Simulation summary

At the r2SCAN meta-GGA level, dissolved Ti in hexagonal niobium(III) nitride (NbN) (P-6m2) (rich limits set by the pure elements or spontaneous vacancies, ignoring other compounds) (remark: this method missed its lab check) shows an equilibrium activation energy of diffusion by Nb vacancies, from its most stable site (Nb-rich) of 6.44 eV and an equilibrium activation energy of diffusion by Nb vacancies, from its most stable site (N-rich) of 3.78 eV.

According to r2SCAN meta-GGA, dissolved Zn in NbC (Fm-3m) (rich limits set by the pure elements or spontaneous vacancies, ignoring other compounds) (remark: this method missed its lab check; this route is in doubt) has an equilibrium activation energy of diffusion by Nb vacancies, from its most stable site (Nb-rich) of 7.41 eV, an equilibrium activation energy of diffusion by C vacancies, from its most stable site (Nb-rich) of 3.44 eV, an equilibrium activation energy of diffusion by Nb vacancies, from its most stable site (C-rich) of 7.35 eV and an equilibrium activation energy of diffusion by C vacancies, from its most stable site (C-rich) of 3.63 eV.

At the PBEsol on r2SCAN geometries level, dissolved Mo in hexagonal niobium disilicide (NbSi2) (P6_222) (rich limits set by the pure elements or spontaneous vacancies, ignoring other compounds) (remark: the same calculation in r2SCAN missed its lab check; this route is in doubt) shows an equilibrium activation energy of diffusion by Nb vacancies, from its most stable site (Nb-rich) of 8.81 eV and an equilibrium activation energy of diffusion by Nb vacancies, from its most stable site (Si-rich) of 6.83 eV.

At the PBEsol on r2SCAN geometries level, dissolved Pd in trigonal niobium subnitride (Nb2N) (P-31m) (rich limits set by the pure elements or spontaneous vacancies, ignoring other compounds) (remark: the same calculation in r2SCAN missed its lab check) shows an equilibrium activation energy of diffusion by Nb vacancies, from its most stable site (Nb-rich) of 6.02 eV and an equilibrium activation energy of diffusion by Nb vacancies, from its most stable site (N-rich) of 4.41 eV.

At the RPBE on r2SCAN geometries level, dissolved Ge in tetragonal Nb4N3 (I4/mmm) (rich limits set by the pure elements or spontaneous vacancies, ignoring other compounds) (remark: the same calculation in r2SCAN missed its lab check) shows an equilibrium activation energy of diffusion by Nb vacancies, from its most stable site (Nb-rich) of 4.31 eV and an equilibrium activation energy of diffusion by Nb vacancies, from its most stable site (N-rich) of 2.94 eV.